Calculated properties

| Compound | Case | Functional | Remark | Result |
|---|---|---|---|---|
| Ru(chd)(CO)3-dosed a-HfO2, 6.7 OH/nm², i.e. Ru(chd)(CO)3 → Ru(chd)(CO)2* + CO | reaction Ru(chd)(CO)2* + H2 → RuH(CO)2(chd·H)* (and then RuC8H10O2 leaves to the gas), 1.19 nm² cell, gas at 10 Pa | transition-state theory on rev-vdW-DF2//r2SCAN+rVV10 | not checked against measurements; a higher saddle may lie on the way; a lower path may exist; an upper limit; one patch of a glass that a learned potential made | log10 of the site-normalised net rate (s⁻¹) at 150 °C, parallel reactions not considered -4.4; log10 of the site-normalised net rate (s⁻¹) at 250 °C, parallel reactions not considered -2.8; log10 of the site-normalised net rate (s⁻¹) at 350 °C, parallel reactions not considered -1.7; log10 of the site-normalised net rate (s⁻¹) at 450 °C, parallel reactions not considered -0.9 |
| SiOCH, modeled as methylated amorphous SiO2 with 2.8 Si-CH3 and 1.4 OH per nm² | reaction O-H* + Ru(tmm)(CO)3 → O-Ru(CO)3(tmm·H)* (Ru(tmm)(CO)3 = tricarbonyl(trimethylenemethane)ruthenium) at a full inhibitor layer of (tert-butyl)(dimethylamino)dimethylsilane (bound by SiMe2(tBu)(NMe2) + H* → SiC6H15* + C2H7N; 0.7 per nm²), 1.45 nm² cell, gas at 10 Pa | transition-state theory on rev-vdW-DF2//r2SCAN+rVV10 | not checked against measurements; one patch of a glass that a learned potential made; the product can fall back, so it assumes a further step that takes 1 s; the slab may have a lower form; with estimated vibrations | log10 of the site-normalised net rate (s⁻¹) at 150 °C, parallel reactions not considered -20.3; log10 of the site-normalised net rate (s⁻¹) at 250 °C, parallel reactions not considered -19.1; log10 of the site-normalised net rate (s⁻¹) at 350 °C, parallel reactions not considered -18.2 |
| OH-terminated wurtzite ZnO(0001) with a bridging hydroxyl density of 5.6 nm⁻² | reaction Ru(EtCp)2 → Ru(EtCp)* + EtCp* (Ru(EtCp)2 = bis(ethylcyclopentadienyl)ruthenium) at a full inhibitor layer of aniline (bound by aniline + OH* → C6H6N* + H2O; 4.9 per nm²), 1.44 nm² cell, gas at 10 Pa | transition-state theory on rev-vdW-DF2//r2SCAN+rVV10 | not checked against measurements; from a constrained structure, not a true saddle; the final products' energy is unknown; the polar slab has an unscreened field; with estimated vibrations | log10 of the site-normalised net rate (s⁻¹) at 150 °C, parallel reactions not considered -107.5; log10 of the site-normalised net rate (s⁻¹) at 250 °C, parallel reactions not considered -87.1; log10 of the site-normalised net rate (s⁻¹) at 350 °C, parallel reactions not considered -73.2 |
| bare TiN(100) slab | reaction [C7H5O2]* + MoCl5 → Cl* + [C7H5O2]MoCl4* at a full inhibitor layer of benzoic acid (bound by PhCOOH → C7H5O2* + ½ H2; 5.6 per nm²), 1.78 nm² cell, gas at 10 Pa | transition-state theory on rev-vdW-DF2//r2SCAN+rVV10 | not checked against measurements; each molecule is taken to wait as the bound ion; from a constrained structure, not a true saddle; its electronic state is in doubt; the adsorbed precursor is ionized, so this holds only at about one per cell; the final products' energy is unknown; with estimated vibrations | log10 of the site-normalised net rate (s⁻¹) at 250 °C, parallel reactions not considered -82.5; log10 of the site-normalised net rate (s⁻¹) at 400 °C, parallel reactions not considered -63.2; log10 of the site-normalised net rate (s⁻¹) at 550 °C, parallel reactions not considered -52.0 |
| bare W(110) slab | reaction Mo(CO)6 → Mo(CO)5* + CO* at a full inhibitor layer of 1-octanethiol (bound by OctSH → C8H17S* + ½ H2; 6.1 per nm²), 1.48 nm² cell, gas at 10 Pa | transition-state theory on r2SCAN+rVV10 | not checked against measurements; from a constrained structure, not a true saddle; the final products' energy is unknown; the inhibitors move aside, over an unknown barrier; the top may be a constrained point on the way into the layer; with estimated vibrations | log10 of the site-normalised net rate (s⁻¹) at 150 °C, parallel reactions not considered -56.3; log10 of the site-normalised net rate (s⁻¹) at 250 °C, parallel reactions not considered -46.1; log10 of the site-normalised net rate (s⁻¹) at 350 °C, parallel reactions not considered -39.0 |
| (0001) face of beta-Si3N4 with a mixed termination of 6.0 Cl and 6.0 NH per square nanometre | reaction Cl* + Hf(NEtMe)4 → NEtMe* + HfCl(NEtMe)3 (Hf(NEtMe)4 = tetrakis(ethylmethylamido)hafnium), 1.50 nm² cell, gas at 10 Pa | transition-state theory on HSE06-D3(BJ)//r2SCAN+rVV10 | r2SCAN+rVV10 missed its lab check on sticking probabilities | log10 of the site-normalised net rate (s⁻¹) at 150 °C, parallel reactions not considered -28.6; log10 of the site-normalised net rate (s⁻¹) at 250 °C, parallel reactions not considered -24.4; log10 of the site-normalised net rate (s⁻¹) at 350 °C, parallel reactions not considered -21.5; log10 of the site-normalised net rate (s⁻¹) at 450 °C, parallel reactions not considered -19.4 |
| bare Pt(111) | reaction Ru(EtCp)(NC4H4) → Ru(EtCp)* + NC4H4* (Ru(EtCp)(NC4H4) = (ethylcyclopentadienyl)(pyrrolyl)ruthenium), 1.07 nm² cell, gas at 10 Pa | transition-state theory on optB88-vdW//r2SCAN+rVV10 | r2SCAN+rVV10 missed its lab check on sticking probabilities; a lower, reacted state exists; its electronic state is in doubt; with estimated vibrations | log10 of the site-normalised net rate (s⁻¹) at 150 °C, parallel reactions not considered 4.2; log10 of the site-normalised net rate (s⁻¹) at 250 °C, parallel reactions not considered 4.0; log10 of the site-normalised net rate (s⁻¹) at 350 °C, parallel reactions not considered 3.6; log10 of the site-normalised net rate (s⁻¹) at 450 °C, parallel reactions not considered 2.8 |
| bare Ru(0001) | reaction Ru(tmm)(CO)3 → Ru(tmm)(CO)2* + CO* (Ru(tmm)(CO)3 = tricarbonyl(trimethylenemethane)ruthenium) at a full inhibitor layer of p-toluidine (bound by toluidine → C7H8N* + ½ H2; 1.9 per nm²), 1.57 nm² cell, gas at 10 Pa | transition-state theory on r2SCAN+rVV10 | not checked against measurements; from a constrained structure, not a true saddle; the inhibitors move aside, over an unknown barrier; the top may be a constrained point on the way into the layer; with estimated vibrations | log10 of the site-normalised net rate (s⁻¹) at 150 °C, parallel reactions not considered -11.9; log10 of the site-normalised net rate (s⁻¹) at 250 °C, parallel reactions not considered -9.9; log10 of the site-normalised net rate (s⁻¹) at 350 °C, parallel reactions not considered -8.5 |
| bare Mo(110) slab | reaction C8H18O3P* + H2 → OctPO3H2 + H* at a full inhibitor layer of octylphosphonic acid (bound by OctPO3H2 → PC8H18O3* + ½ H2; 5.9 per nm²), 1.54 nm² cell, gas at 10 Pa | transition-state theory on rev-vdW-DF2//r2SCAN+rVV10 | r2SCAN+rVV10 missed its lab check on layers' densities and losses; other bonds change too; the loss may only thin the layer | log10 of the site-normalised net rate (s⁻¹) at 150 °C, parallel reactions not considered -12.0; log10 of the site-normalised net rate (s⁻¹) at 250 °C, parallel reactions not considered -9.2; log10 of the site-normalised net rate (s⁻¹) at 350 °C, parallel reactions not considered -7.2; log10 of the site-normalised net rate (s⁻¹) at 450 °C, parallel reactions not considered -5.8 |
| 4H-SiC(0001), with one OH on each top Si atom | reaction O-H* + Ru(PhEt)(Et-chd) → O-Ru(Et-chd)(PhEt·H)* (Ru(PhEt)(Et-chd) = (1-ethyl-1,4-cyclohexadiene)(ethylbenzene)ruthenium), 0.98 nm² cell, gas at 10 Pa | transition-state theory on HSE06-D3(BJ)//r2SCAN+rVV10 | r2SCAN+rVV10 missed its lab check on sticking probabilities; a lower path may exist; crowded by its periodic images; on the hexagonally stacked one of this polytype's two terraces; the product can fall back, so it assumes a further step that takes 1 s; with estimated vibrations | log10 of the site-normalised net rate (s⁻¹) at 150 °C, parallel reactions not considered -25.7; log10 of the site-normalised net rate (s⁻¹) at 250 °C, parallel reactions not considered -23.7; log10 of the site-normalised net rate (s⁻¹) at 350 °C, parallel reactions not considered -22.3; log10 of the site-normalised net rate (s⁻¹) at 450 °C, parallel reactions not considered -21.3 |
| Ge(100)-(2×1), with one H on each dimer atom | reaction Ge-H* + MoOCl4 → Ge-(MoOCl4·H)*, 1.28 nm² cell, gas at 10 Pa | transition-state theory on optB88-vdW//r2SCAN+rVV10 | r2SCAN+rVV10 missed its lab check on sticking probabilities; a higher saddle may lie on the way; an electron probably moves on adsorption; the product can fall back, so it assumes a further step that takes 1 s; with estimated vibrations | log10 of the site-normalised net rate (s⁻¹) at 150 °C, parallel reactions not considered -10.8; log10 of the site-normalised net rate (s⁻¹) at 250 °C, parallel reactions not considered -10.9; log10 of the site-normalised net rate (s⁻¹) at 350 °C, parallel reactions not considered -11.3; log10 of the site-normalised net rate (s⁻¹) at 450 °C, parallel reactions not considered -11.6 |
| OH-terminated a-MoO3 (4.1 OH/nm²) as a model for molybdenum native oxide | reaction Ru(EtCp)2 → C14H17Ru* + H* (by C-H scission, and then H2O leaves to the gas; Ru(EtCp)2 = bis(ethylcyclopentadienyl)ruthenium) at a full inhibitor layer of butanethiol (bound by BuSH + OH* → C4H9S* + H2O; 4.1 per nm²), less one molecule per cell,, 1.46 nm² cell, gas at 10 Pa | transition-state theory on HSE06-D3(BJ)//r2SCAN+rVV10 | not checked against measurements; its electronic state is in doubt; one patch of a glass that a learned potential made; the product can fall back, so it assumes a further step that takes 1 s; with estimated vibrations | log10 of the site-normalised net rate (s⁻¹) at 150 °C, parallel reactions not considered -17.5; log10 of the site-normalised net rate (s⁻¹) at 250 °C, parallel reactions not considered -14.8; log10 of the site-normalised net rate (s⁻¹) at 350 °C, parallel reactions not considered -13.2 |
| Cu2O(100) with 5.6 bridging OH per nm² (a model of copper's native oxide), carrying the product of O-H* + Ru(EtCp)(dmpd) → O-Ru(EtCp)* + Hdmpd | reaction Ru(EtCp)* + H2 → RuH* + EtCpH, 1.43 nm² cell, gas at 10 Pa | transition-state theory on rev-vdW-DF2//r2SCAN+rVV10 | not checked against measurements; a spin crossing wasn't calculated; the precursor's own reaction is doubtful; the product can fall back, so it assumes a further step that takes 1 s | log10 of the site-normalised net rate (s⁻¹) at 150 °C, parallel reactions not considered -12.5; log10 of the site-normalised net rate (s⁻¹) at 250 °C, parallel reactions not considered -12.1; log10 of the site-normalised net rate (s⁻¹) at 350 °C, parallel reactions not considered -11.8; log10 of the site-normalised net rate (s⁻¹) at 450 °C, parallel reactions not considered -9.7 |
| disordered RuO2 layer on Ru(0001), with 3.8 OH per nm² (a model of ruthenium's native oxide), carrying the product of O-H* + RuO4 → O-RuO3(OH)* | reaction RuO3(OH)* + H2 → RuHO2(OH)2*, 1.57 nm² cell, gas at 10 Pa | transition-state theory on optB88-vdW//r2SCAN+rVV10 | not checked against measurements; its electronic state is in doubt; one patch of a glass that a learned potential made; the product can fall back, so it assumes a further step that takes 1 s; the reference surface relaxed to a lower form; the surface rearranged as it relaxed; with estimated vibrations | log10 of the site-normalised net rate (s⁻¹) at 150 °C, parallel reactions not considered -10.0; log10 of the site-normalised net rate (s⁻¹) at 250 °C, parallel reactions not considered -9.3; log10 of the site-normalised net rate (s⁻¹) at 350 °C, parallel reactions not considered -9.4; log10 of the site-normalised net rate (s⁻¹) at 450 °C, parallel reactions not considered -9.5 |
| bare Cu(111) slab | reaction [C4H9S]* + RuCpEt(CO)2 → Et* + [C4H9S]Ru(C5H5)(CO)2 (RuCpEt(CO)2 = dicarbonyl(cyclopentadienyl)(ethyl)ruthenium) at a full inhibitor layer of butanethiol (bound by BuSH → C4H9S* + ½ H2; 6.1 per nm²), less one molecule per cell,, 1.48 nm² cell, gas at 10 Pa | transition-state theory on optB88-vdW//r2SCAN+rVV10 | not checked against measurements; from a constrained structure, not a true saddle; the final products' energy is unknown; with estimated vibrations | log10 of the site-normalised net rate (s⁻¹) at 150 °C, parallel reactions not considered -47.0; log10 of the site-normalised net rate (s⁻¹) at 250 °C, parallel reactions not considered -38.3; log10 of the site-normalised net rate (s⁻¹) at 350 °C, parallel reactions not considered -32.5 |
| amorphous WO3 with 4.1 OH per nm² (a model of tungsten's native oxide), carrying the product of O-H* + Ru(EtCp)(NC4H4) → O-Ru(EtCp)* + pyrrole | reaction Ru(EtCp)* + H2 → RuH* + EtCpH, 1.46 nm² cell, gas at 10 Pa | transition-state theory on optB88-vdW//r2SCAN+rVV10 | not checked against measurements; a lower path may exist; a structure isn't fully relaxed; includes a rearrangement of the surface; one patch of a glass that a learned potential made; the product can fall back, so it assumes a further step that takes 1 s; the reference surface relaxed to a lower form; with estimated vibrations | log10 of the site-normalised net rate (s⁻¹) at 150 °C, parallel reactions not considered -16.0; log10 of the site-normalised net rate (s⁻¹) at 250 °C, parallel reactions not considered -15.1; log10 of the site-normalised net rate (s⁻¹) at 350 °C, parallel reactions not considered -14.5; log10 of the site-normalised net rate (s⁻¹) at 450 °C, parallel reactions not considered -14.1 |
| amorphous Al2O3 film surface with an areal OH density of 7.2/nm² | reaction [C8H17O3P]H* + MoO2Cl2 → [C8H17O3P]MoO2Cl* + HCl at a full inhibitor layer of octylphosphonic acid (bound by OctPO3H2 → OctPO3H2*; 4.5 per nm²), less one molecule per cell,, 1.11 nm² cell, gas at 10 Pa | transition-state theory on optB88-vdW//r2SCAN+rVV10 | not checked against measurements; a chelated product may be lower; from a constrained structure, not a true saddle; one patch of a glass that a learned potential made; the products lie above the transition state; the reference layer relaxed to a lower form; the slab has a lower form; with estimated vibrations | log10 of the site-normalised net rate (s⁻¹) at 250 °C, parallel reactions not considered 0.5; log10 of the site-normalised net rate (s⁻¹) at 400 °C, parallel reactions not considered 0.8; log10 of the site-normalised net rate (s⁻¹) at 550 °C, parallel reactions not considered 0.9 |
| OH-terminated hexagonal La2O3(0001) at a coverage of 10.0 OH nm⁻² | reaction [C4H9S]* + Hf(NMe2)4 → NMe2* + [C4H9S]Hf(NMe2)3 (Hf(NMe2)4 = tetrakis(dimethylamido)hafnium) at a full inhibitor layer of butanethiol (bound by BuSH + OH* → C4H9S* + H2O; 5.8 per nm²), less one molecule per cell,, 1.20 nm² cell, gas at 10 Pa | transition-state theory on optB88-vdW//r2SCAN+rVV10 | not checked against measurements; from a constrained structure, not a true saddle; other bonds change too; the final products' energy is unknown; the slab has a lower form; the surface has many forms, and lower ones may exist; with estimated vibrations | log10 of the site-normalised net rate (s⁻¹) at 150 °C, parallel reactions not considered -48.9; log10 of the site-normalised net rate (s⁻¹) at 250 °C, parallel reactions not considered -41.1; log10 of the site-normalised net rate (s⁻¹) at 350 °C, parallel reactions not considered -35.8 |